CrCmTeO6 (P-31c, No. 163) was studied in HSE06, where its maximum magnitude of the sphere-integrated Cm moment equals 6.49 μ_B and its maximum absolute site-projected moment within Cr spheres equals 2.45 μ_B.

Within r²SCAN, Ir1 Ni1 Pt1 Ti1 (Pmmm, No. 47) (remark: metallic, and in good metals electrons carry most of the heat) is found to have a ratio of bulk modulus to shear modulus of 1.86, a longitudinal elastic wave velocity (v_l) of 5.43 km/s, a shear-wave speed c_s of 3.04 km/s, a mean sound velocity v_m of 3.38 km/s, a Debye temperature of 421 K and a κ_ph,min of 1.1 W/(m K).